At the DFT-HSE06 level, the point defect V(Au)[0] in PdAu (space group No. 51) (32-atom cell, Au-rich) (remark: doubtful: it includes the strain energy of another functional's geometry) shows a formation energy of 1.61 eV.
According to DFT-PBEsol, the point defect Pt(V)[0] in V2FePt6 (space group No. 189) (27-atom cell, from the pure elements) (remark: not the ground state) has a formation energy of 1.21 eV.
At the vdW-DF level, the point defect Cu(i)[0] in Au5Ag2Cu (space group No. 12) (32-atom cell, from the pure elements) (remark: doubtful: it includes the strain energy of another functional's geometry) shows a formation energy of 2.93 eV.
According to DFT-HSE06, the point defect Sb(Co)[0] (8-fold site) in Nb4Co5Sb5 (space group No. 82) (28-atom cell, from the pure elements) (remark: doubtful: it includes the strain energy of another functional's geometry) has a formation energy of 6.08 eV.
According to MACE-MPA-0+D3(BJ) (machine-learned potential), the point defect V(Sc)[0] (site 1 of 4) in Sc4GaAl2N7 (space group No. 8) (28-atom cell, from the pure elements) has a formation energy of 7.99 eV.
According to MACE-MPA-0 (machine-learned potential), a neutral Y vacancy (next to 7 Ga and 1 Zn) in Y3ZnGa2 (space group P-3m1) (36-atom cell, from the pure elements) has a formation energy of 1.69 eV.
According to DFT-PBEsol, a neutral Ni vacancy in LaNiGe (space group P63/mmc) (24-atom cell, from the pure elements) has a formation energy of 1.01 eV.
According to DFT-r2SCAN, the point defect V(B)[0] (site 2 of 2) in Ga2B3P5 (space group No. 44) (30-atom cell, from the pure elements) has a formation energy of 3.27 eV.
At the r2SCAN+rVV10 level, the point defect V(N)[0] (site 1 of 5) in ordered In0.2Ga0.6Al0.2N (space group No. 44) (50-atom cell, from the pure elements) shows a formation energy of 4.96 eV.
According to DFT-PBEsol, the point defect V(Ru)[0] (next to 4 Al, 1 Nb and 3 Ti) in Ti2NbRu6Al3 (space group No. 12) (24-atom cell, from the pure elements) has a formation energy of 2.46 eV.
At the DFT-PBEsol level, the point defect C(i)[0] in SrLaAg2Ge2 (space group No. 164) (24-atom cell, from the pure elements) shows a formation energy of 1.91 eV.
According to SevenNet-0 (machine-learned potential), the point defect V(Ag)[0] in TiMo5IrAg (space group No. 25) (32-atom cell, from the pure elements) has a formation energy of 0.90 eV.
At the DFT-PBEsol level, the point defect B(i)[0] in Rh2Ga5 (space group No. 2) (28-atom cell, Ga-rich) shows a formation energy of 1.98 eV.
According to BEEF-vdW, the point defect Tl(I)[0] in a sheet of AcTlI (24-atom cell, from the pure elements) (remark: doubtful: it includes the strain energy of another functional's geometry) has a formation energy of 3.87 eV.
At the r2SCAN+SOC level, the point defect H(i)[0] in Sn3GeSi10 (space group No. 8) (42-atom cell, from the pure elements) (remark: doubtful: it includes the strain energy of another functional's geometry) shows a formation energy of 0.86 eV.
According to r2SCAN+D3(BJ), the point defect V(Zr)[0] (13-fold site) in Zr4PdAg (space group No. 123) (24-atom cell, from the pure elements) has a formation energy of 3.31 eV.
At the DFT-HSE06 level, the point defect V(Ag)[0] (site 3 of 4) in Ag7Cu2 (space group No. 12) (36-atom cell, Cu-rich) (remark: doubtful: it includes the strain energy of another functional's geometry) shows a formation energy of 0.89 eV.
According to r2SCAN+D3(BJ), the point defect Zn(Sn)[0] in MgSnZn2O4 (space group No. 8) (32-atom cell, from the pure elements) has a formation energy of -1.51 eV.
According to MS-PBEl, the point defect V(Ni)[0] (4-fold site) in La2Ni3Zn5 (space group No. 115) (30-atom cell, from the pure elements) (remark: doubtful: it includes the strain energy of another functional's geometry) has a formation energy of 0.89 eV.
According to r2SCAN+rVV10, a neutral Pd vacancy (next to 3 Au, 2 Fe and 7 Pd) in FePd3Au (space group C2/c) (30-atom cell, from the pure elements) (remark: doubtful: it includes the strain energy of another functional's geometry) has a formation energy of 1.56 eV.
According to SevenNet-l3i5 (machine-learned potential), the point defect He(i)[0] in Mn2FeGa (space group No. 123) (32-atom cell, from the pure elements) has a formation energy of 1.65 eV.
At the DFT-PBEsol level, the point defect H(i)[0] in LuPb2SbO6 (space group No. 12) (30-atom cell, from the pure elements) (remark: doubtful: the cell's symmetry or starting geometry may have kept it from a lower structure) shows a formation energy of 2.34 eV.
According to PET-OMAD-S (machine-learned potential), a neutral Al vacancy (next to 2 N) in Ga3Al3NAs5 (space group Pm) (24-atom cell, from the pure elements) has a formation energy of 2.81 eV.
At the DFT-HSE06 level, the point defect V(Au)[0] (next to 6 Au and 8 Sc) in Sc4Au3Ge (space group No. 166) (32-atom cell, from the pure elements) (remark: doubtful: it includes the strain energy of another functional's geometry) shows a formation energy of 2.24 eV.